Simulation summary

Mn substituting for Ni in PtNiCu2 (space group I4/mmm) (1 in 8) was studied in r2SCAN (remark: doubtful), where its a-axis length equals 3.675 Å, its unit-cell parameter c equals 7.331 Å, its average bond length at the dopant site (12 nearest neighbors) equals 2.621 Å and its change in average atomic volume equals 1.148 %. SnPdSe₄ (space group #12) was studied in r2SCAN+D3(BJ), where its a-axis length equals 11.60 Å, its lattice parameter b equals 3.781 Å and its unit-cell parameter c equals 6.476 Å. Within r2SCAN, Te substituting for Bi in RbKAuBi (space group Ama2) (1 in 8) is found to have an a-axis length of 6.934 Å, a lattice parameter b of 7.994 Å, a unit-cell parameter c of 10.93 Å, an average bond length at the dopant site (2 nearest neighbors) of 3.025 Å and a change in average atomic volume of -0.021 %. Within r2SCAN, Ge-site Al in Co₅Fe₂Ge (space group #55) (1/4 substitution) is found to have an a-axis length of 4.865 Å, a lattice parameter b of 9.551 Å, a unit-cell parameter c of 3.921 Å, an average bond length at the dopant site (12 nearest neighbors) of 2.565 Å and a change in average atomic volume of 0.022 %. Si-site B (site 1 of 2) in keatite (SiO₂) (1/12 substitution) was studied in r2SCAN, where its a-axis length equals 7.403 Å, its unit-cell parameter c equals 8.427 Å, its average bond length at the dopant site (4 nearest neighbors) equals 1.453 Å and its change in average atomic volume equals -7.708 %. Sn-site Ga (6-fold site) in Sn₂CaO₄ (space group #74) (1/8 substitution) was studied in r2SCAN, where its a-axis length equals 6.193 Å, its lattice parameter b equals 7.326 Å, its unit-cell parameter c equals 9.038 Å, its average bond length at the dopant site (6 nearest neighbors) equals 2.035 Å and its change in average atomic volume equals -4.807 %. A sheet of SiP was studied in r2SCAN, where its a-axis length equals 3.533 Å and its vertical distance between the top and bottom atoms equals 4.308 Å. Within PBEsol, a (10-10) film of Mg5Cu (about 9 Å thick ({11-20} on the underlying hexagonal axes)) is found to have an a-axis length of 4.819 Å, a lattice parameter b of 5.299 Å, an average nearest-neighbor distance ⟨dNN⟩ of 2.906 Å and a vertical distance between the top and bottom atoms of 7.641 Å. Within r2SCAN, Ti₂MgC (space group #194) is found to have an a-axis length of 3.092 Å, a unit-cell parameter c of 14.93 Å, a density of 3.547 g/cm^3, an average nearest-neighbor distance ⟨dNN⟩ of 2.355 Å and a shortest nearest-neighbor distance of 2.109 Å. Within r2SCAN, Mo-site Fe in β-MoSi₂ (1/9 substitution) is found to have an a-axis length of 4.571 Å, a unit-cell parameter c of 6.551 Å, an average bond length at the dopant site (10 nearest neighbors) of 2.578 Å and a change in average atomic volume of -0.816 %. Within PBEsol, a film, in (110) orientation, of ordered Rb₀.₂K₀.₈F (approximately 11 Å thick, {321} in cubic notation) is found to have an a-axis length of 6.576 Å, a lattice parameter b of 8.495 Å, an average nearest-neighbor distance ⟨dNN⟩ of 2.519 Å and a vertical distance between the top and bottom atoms of 9.735 Å. Within r2SCAN, GaFe₂Ru (space group #216) is found to have an a-axis length of 5.894 Å. Within r2SCAN+D3(BJ), NiIrSe₄ (space group #12) is found to have an a-axis length of 11.79 Å, a lattice parameter b of 3.625 Å and a unit-cell parameter c of 6.264 Å. PdCoP (space group #129) was studied in r2SCAN, where its a-axis length equals 3.584 Å, its unit-cell parameter c equals 5.800 Å, its density equals 8.752 g/cm^3, its average nearest-neighbor distance ⟨dNN⟩ equals 2.238 Å and its shortest nearest-neighbor distance equals 2.197 Å. Pb substituting for Al (11-fold site) in Pt2Al3 (space group P-3m1) (1 in 27) was studied in r2SCAN, where its a-axis length equals 4.237 Å, its unit-cell parameter c equals 5.209 Å, its average bond length at the dopant site (11 nearest neighbors) equals 2.934 Å and its change in average atomic volume equals 1.626 %. Within r2SCAN+rVV10, WMoSTe3 (space group Pm) is found to have an a-axis length of 6.276 Å, a lattice parameter b of 3.370 Å and a unit-cell parameter c of 13.90 Å. CdHgSSe (space group Pmn21) was studied in HSE06, where its a-axis length equals 4.269 Å, its lattice parameter b equals 7.383 Å, its unit-cell parameter c equals 6.962 Å, its density equals 6.417 g/cm^3, its average nearest-neighbor distance ⟨dNN⟩ equals 2.577 Å and its shortest nearest-neighbor distance equals 2.546 Å. Ge-site Mo (site 2 of 3) in triclinic CaGe₂O₅ (1/12 substitution) was studied in HSE06, where its a-axis length equals 5.444 Å, its lattice parameter b equals 5.585 Å, its unit-cell parameter c equals 6.962 Å, its average bond length at the dopant site (6 nearest neighbors) equals 2.010 Å and its change in average atomic volume equals 1.646 %. Fe₁₀ZrSi₂ (space group #12) was studied in PBEsol, where its a-axis length equals 9.362 Å, its lattice parameter b equals 8.045 Å and its unit-cell parameter c equals 4.618 Å. Within PBEsol, P-site Se (site 1 of 4) in CrSi₄P₄ (space group #1) (1/16 substitution) is found to have an a-axis length of 4.943 Å, a lattice parameter b of 5.599 Å, a unit-cell parameter c of 6.168 Å, an average bond length at the dopant site (4 nearest neighbors) of 2.424 Å and a change in average atomic volume of 0.258 %. Within r2SCAN, MnCaSb₂ (space group #129) (remark: not the ground state) is found to have an a-axis length of 4.348 Å and a unit-cell parameter c of 11.20 Å. Within r2SCAN+D3(BJ), Se-site Li (site 2 of 3) in ZrSe₃ (space group #11) (1/24 substitution) is found to have an a-axis length of 5.308 Å, a lattice parameter b of 3.760 Å, a unit-cell parameter c of 9.545 Å, a mean dopant–nearest-neighbour distance of 2.513 Å and a change in average atomic volume of -1.515 %. Within r2SCAN, Cu-site Al in SnCu₃ (space group #194) (1/18 substitution) is found to have an a-axis length of 5.569 Å, a unit-cell parameter c of 4.254 Å, an average bond length at the dopant site (12 nearest neighbors) of 2.734 Å and a change in average atomic volume of 1.569 %. Within r2SCAN, ordered CrW₀.₅Mo₀.₅C₂ (space group #25) is found to have an a-axis length of 2.738 Å, a lattice parameter b of 2.820 Å and a unit-cell parameter c of 9.690 Å.